Simulation summary

According to r2SCAN meta-GGA, an O atom (bonded to 4 In; 3.50 Å from the defect) at interstitial H (charge -1; as H on metal; nearest metals In at 1.9 Å, In at 2.0 Å, In at 2.2 Å, In at 3.2 Å and Zn at 3.3 Å) in amorphous In-Zn oxide (In:Zn = 5:1) (remark: such values missed their lab check; a learned potential made the glass; usually not the lowest form at this charge) has a ¹⁷O quadrupolar coupling constant C_Q of -1.55 MHz and an asymmetry η<sub>Q</sub> of the quadrupole coupling tensor of 0.54.
According to scalar-relativistic CCSD(T), an isolated Pd⁰–Cs⁰ atom pair (lowest electronic state found, relative to the separate atoms) (remark: not checked against measurements; less sure, as one determinant describes the pair poorly) has an interaction energy at a separation of 0.7 Å of 1142.1 eV and an interaction energy at a separation of 0.8 Å of 706.3 eV.
At the r2SCAN meta-GGA level, an O atom (neighbours Zn at 1.93 Å (which has 4 O), Zn at 1.97 Å (4 O), Zn at 2.00 Å (4 O), Zn at 2.01 Å (5 O); 3.9 Å from the defect) at an O vacancy holding one H (charge -1; as H on metal; the missing O was bonded to 1 In, 2 Ga and 1 Zn; nearest metals Ga at 1.8 Å, In at 2.5 Å, Ga at 2.5 Å, Zn at 2.7 Å and Zn at 2.9 Å) in amorphous InGaZnO4 of low density (5.53 g/cm³) (remark: not checked against measurements; a learned potential made the glass; it may ionize in a larger cell; metals trap two of the electrons, and in HSE06 such forms are almost never as stable as charge +1; includes a lasting rearrangement of the glass; without the cell's charged background, about 0.2 eV higher per unit of positive charge; with the core hole its sign may differ) shows an initial-state O 1s core-level binding energy shift relative to the O average in the defect-free film of -0.42 eV and an initial-state contribution to the O 1s binding energy shift, referenced to the same atom with no defect present of -0.81 eV.
According to r2SCAN meta-GGA, an O atom (bonded to 3 In and 1 Zn; 3.58 Å from the defect) at interstitial H (charge -1; as a hydroxyl; nearest metals Zn at 2.3 Å, Zn at 2.6 Å, Zn at 2.6 Å, Zn at 2.6 Å and Zn at 2.7 Å) in amorphous In-Zn mixed oxide with a molar In-to-Zn ratio of 1:2 (remark: not checked against measurements; a learned potential made the glass; it may ionize in a larger cell; metals trap two of the electrons, and in HSE06 such forms are almost never as stable as charge +1; without the cell's charged background, about 0.2 eV higher per unit of positive charge; with the core hole its sign may differ) has an initial-state O 1s core-level binding energy shift relative to the O average in the defect-free film of 0.37 eV and an initial-state contribution to the O 1s binding energy shift, referenced to the same atom with no defect present of 0.26 eV.
According to harmonic transition-state theory on optB88-vdW//rev-vdW-DF2, HCO(ads) → CO(ads) + H(ads) on Si-terminated NiSi<sub>2</sub>(111) (remark: the same calculation in rev-vdW-DF2 missed its lab check on barriers) has a log10 of the rate constant of the forward reaction in s⁻¹ at 200 °C of 6.5, a log10 of the rate constant of the forward reaction in s⁻¹ at 300 °C of 8.0, a log10 of the rate constant of the forward reaction in s⁻¹ at 400 °C of 9.0 and a log10 of the reverse rate constant in s⁻¹ at 300 °C, per site at unit coverages of 9.5.
According to r2SCAN meta-GGA, interstitial H in amorphous In-Ga-Zn oxide (In:Ga:Zn = 5:1:6) (162-atom sample no. 7) (remark: a learned potential made the glass; not checked against measurements; the RPA puts such levels lower in energy; the trap may ionise in a larger cell) has an E<sub>C</sub> − ε(+1/-1) with each charge state at its lowest-energy site of -0.73 eV.
At the HSE06 hybrid DFT level, V_O + 2 H near the a-HfO<sub>2</sub>/a-InGa<sub>3</sub>Zn<sub>2</sub>O<sub>8</sub> interface (0.2 Å into the amorphous HfO2 from interface 1) (remark: one site in one model; the passivant doesn't stay bonded at the defect) shows a net spin magnetic moment in charge state +4 of 0.00 μ_B.
At the LAK ΔSCF on r²SCAN geometries level, an In atom (with a share of the trapped electrons; neighbours O at 2.08, 2.22, 2.28 and 2.59 Å; nearest metal In at 2.84 Å; 2.0 Å from the defect) at an O vacancy (charge 0; the missing O was bonded to 3 In and 1 Ga; nearest metals In at 2.0 Å, In at 2.1 Å, In at 2.3 Å, Ga at 2.6 Å and In at 3.5 Å) in amorphous In-Ga-Zn oxide (In:Ga:Zn = 5:1:3) (remark: not checked against measurements; a learned potential made the glass; it may ionize in a larger cell) shows an E<sub>B</sub>(In 3d) − ⟨E<sub>B</sub>(In 3d, defect-free film)⟩ of -0.40 eV.
According to HSE06 (relaxed in HSE06), one added water molecule (whole or as two hydroxyls) in amorphous Ga-Zn oxide (Ga:Zn = 1:5) (at a site beside a void where it rests at charge 0 as two hydroxyls, with O bonded to Zn at 1.94 Å, Zn at 2.01 Å, Zn at 2.36 Å, and O bonded to Zn at 2.12 Å, Zn at 2.13 Å, Zn at 2.14 Å) (remark: a learned potential made the glass; not checked against measurements, and a related check on crystals missed; one site in one model) has a total energy of the two-hydroxyl configuration minus that of the molecular configuration of -0.76 eV.
At the harmonic transition-state theory on rev-vdW-DF2 level, the dissociation AlH(Me-amd)* → AlH* + Me-amd* on the Al/Sc-terminated Al<sub>3</sub>Sc(111) surface (Me-amd: N,N'-dimethylacetamidinate) (remark: this method missed its lab check on barriers; DFT didn't follow the whole path) shows a log10 of the rate constant of the forward reaction in s⁻¹ at 200 °C of 5.3, a log10 of the rate constant of the forward reaction in s⁻¹ at 300 °C of 6.3, a log10 of the rate constant of the forward reaction in s⁻¹ at 400 °C of 7.0 and a log10 of the reverse rate constant in s⁻¹ at 300 °C, per site at unit coverages of 9.7.
At the B3LYP-D4/C-PCM level, the intermediate in the aqueous cleavage of the Si-H bond of Si(SiH3)(CH3)(OH)-H (a cluster model of silicon with carbon) by OH⁻ (3 further explicit waters, etchant at 1 mol/L, associative path; at this point: adduct) shows a d(Si–H) for the bond to the leaving group of 1.493 Å.
According to HSE06 hybrid DFT, Ca on Hf's site in monoclinic HfO2 [P21/c] (in its lowest form at each charge) (remark: not checked against measurements) has a change in defect formation energy at -1.5% volumetric strain under hydrostatic deformation, charge state -2, Fermi level at the VBM of 184 meV, a change in defect formation energy at +1.5% volumetric strain under hydrostatic deformation, charge state -2, Fermi level at the VBM of -166 meV, a ΔE<sub>form</sub> (-2% biaxial strain, (001) plane, q = -2, E<sub>F</sub> at VBM) of 487 meV, a ΔE<sub>form</sub> (+2% biaxial strain, (001) plane, q = -2, E<sub>F</sub> at VBM) of -408 meV, a ΔE^f (q = -2, E<sub>F</sub> = E<sub>v</sub>, σ ∥ [100], ε = -1%) of 127 meV and a ΔE^f (q = -2, E<sub>F</sub> = E<sub>v</sub>, σ ∥ [100], ε = +1%) of -130 meV.
At the scalar-relativistic PBE0 level, an isolated Mg⁰–Y⁰ atom pair (lowest electronic state found, spin-unrestricted) (remark: unlike r2SCAN's) shows a difference between the numbers of majority- and minority-spin electrons at 1.5 Å of 1, a difference between the numbers of majority- and minority-spin electrons at 1.6 Å of 1, a difference between the numbers of majority- and minority-spin electrons at 1.8 Å of 3, a difference between the numbers of majority- and minority-spin electrons at 2 Å of 3 and a difference between the numbers of majority- and minority-spin electrons at 2.2 Å of 3.
At the HSE06-D3(BJ)//r²SCAN+rVV10 with a ωB97M-V cluster correction level, the etch step (*Si)2(*SiH)SiF + HF(g) + H2O(g) → (*Si)(*SiH)SiF2 + *SiH + H2O(g) (HF breaking the Si-Si back bond, with H2O as the proton's relay; biaxially strained by -2%) on Si(100)-(2×1), with one H on each dimer atom (1.14 nm² cell) (remark: r2SCAN+rVV10 missed its lab check on barriers; a higher saddle may lie on the way; the saddle covers only a later part of the step) shows an E(TS) − E(adsorbed reactants) of 1.47 eV and an energy of the transition state with respect to the infinitely separated reactants of 0.68 eV.
According to RPBE, interstitially dissolved carbon at the asymmetric 64° boundary between (8 -9 1 12) and (3 2 -5 -18) facing planes in hcp ruthenium (site ranked 44 of 106 from the most stable by a learned potential, 0.8 solute atoms per nm²) (remark: not checked against measurements) has a segregation energy relative to the most stable bulk Ru site (negative = bound) of -0.60 eV.
According to HSE06-D3(BJ)//r²SCAN+rVV10, the reaction [C6H5S]* + MoO2Cl2 → Cl* + [C6H5S]MoO2Cl at a full inhibitor layer of benzenethiol (bound by PhSH + OH* → C6H5S* + H2O; 2.7 per nm²), less one molecule per cell, on a-Al<sub>2</sub>O<sub>3</sub> with an OH site density of 7.2 sites/nm² (1.11 nm² cell) (remark: not checked against measurements; from a constrained structure, not a true saddle; one patch of a glass that a learned potential made; the slab has a lower form; the true top may be higher) has an energy of the transition state with respect to the separated reactants of -0.68 eV and an E<sub>TS</sub> − E<sub>IS</sub>, with the adsorbed state as initial state (IS) of 0.75 eV.
According to ωB97M-V//ωB97X-D3(BJ), the electron-induced dipolar dissociation of gaseous AlCl(OH) into AlCl⁺ and OH⁻ (remark: not checked against measurements) has a thermochemical threshold at 0 K of 10.79 eV.
At the r²SCAN+rVV10 level, the reaction Si-O + H2O → Si-OH + H-O of one molecule with one Si-O bond in phosphosilicate glass with one P to eight Si (modelled as Si32P4O74) (at one 1.65 Å bond picked for a low product, with the attacked Si bonded to 4 O, and the leaving O to 1 P and 1 Si at an angle of 130° to the bond) (remark: the glass is a bond-switching model; rough, as the saddle's unstable mode wasn't resolved) shows a ΔE<sub>ZPE</sub> at the TS (vs. free gas + empty glass) of 0.02 eV.
According to r²SCAN+rVV10 on rescaled r²SCAN geometries, an interstitial hydrogen atom in MoN [Pnma, orthorhombic] (under 1 bar of H2, if no compound forms) (remark: not checked against measurements; the defect's cell may have distorted, which slightly raises its energy) has a log10 of the equilibrium concentration of dissolved H in atoms per host atom at 100 °C of -30.4, a log10 of the equilibrium concentration of dissolved H in atoms per host atom at 400 °C of -18.5 and a log10 of the equilibrium concentration of dissolved H in atoms per host atom at 800 °C of -12.9.
According to ωB97M-V//ωB97X-D3(BJ), the entrance complex for the WF<sub>5</sub> + CH<sub>3</sub>F abstraction channel of the gas-phase WF<sub>6</sub> + CH<sub>3</sub> reaction (doublet) (remark: not checked against measurements; strong spin-orbit coupling is left out) has a 298 K enthalpy referenced to the isolated reactants of 0.5 kJ/mol.
At the HSE06 on r²SCAN+rVV10 geometries level, Ca-doped monoclinic HfO<sub>2</sub> (P21/c) with 3.12% of cation sites doped, charge-compensating O vacancies on 1.56% of O sites and uncompensated O vacancies on a further 1.56% (stress-free, one quasi-random Hf31CaO62 cell) (remark: not checked against measurements) shows a computed energy band gap (counting any defect levels) of 2.65 eV.
According to r2SCAN meta-GGA, polar orthorhombic (Pca21) HfO2 with Al on 12.5% of the cation sites and compensating vacancies on 3.12% of the O sites ((111) film at -2% biaxial strain, one quasi-random Hf28Al4O62 cell, single domain, axis 1 the long one and 3 along the polarization as counted from fluorite) (remark: not checked against measurements; a more distorted form of the stress-free polar phase is lower) has an elastic modulus C11 of 307 GPa, an elastic modulus C22 of 382 GPa, an elastic modulus C33 of 382 GPa, an elastic modulus C23 of 137 GPa, an elastic modulus C13 of 97 GPa and an elastic modulus C12 of 137 GPa.
According to r2SCAN meta-GGA, an unsupported 0.4-nm-thick nanosheet with (100) faces, made of Al [Fm-3m, cubic] (2 atomic layers, 300 K, current along [011]) (remark: not checked against measurements) has a ballistic conductance per unit width of 8.59 G₀/nm, an area-normalized ballistic conductance of 1.67 ×10¹⁵ S/m², a ballistic conductance per unit area relative to bulk of 1.22 and a conductivity relative to bulk at the same constant relaxation time of 1.10.
According to HSE06 hybrid DFT, a Si dangling bond (backed by three C) near the interface of SiO2 on the polar faces of 4H-SiC (0.8 Å into the 4H-SiC from interface 1, the Si face, (0001), of 4H-SiC against SiO2, total charge 0, reaction: Si• + NH3 → Si-NH2 + H) (remark: one path at one site in one model; an end point may not be fully relaxed; more than one step, with one saddle converged; the path dips below its start; not checked against measurements) has an E<sub>a</sub>,fwd of 2.17 eV.